| Formula | Space group | Case | Method | Result |
|---|---|---|---|---|
| Sc2Ta2Al3 | P6/mmm | -1% biaxial strain in the (0001) plane | GGA-PBEsol | near-Fermi-level density of states (DOS, window half-width ≈ 0.2 eV) 0.580 states/eV per atom; E(ε) − E(0) 3.467 meV per atom; mean in-plane stress σ_∥ (positive = tensile) -2.973 GPa |
| hexagonal KTlIn2C2 | P-6m2 | - | LDA | near-Fermi-level density of states (DOS, window half-width ≈ 0.2 eV) 0.207 states/eV per atom |